Simulation summary

When NiKCsCl$_5$ in Imm2 is calculated with r2SCAN+rVV10 (remark: doubtful: the cell and its end members may not have kept one structure), the ΔH$_{mix}$ relative to K$_2$NiCl$_5$ (I4mm) and Cs$_2$NiCl$_5$ (I4mm) is 12.54 meV per atom.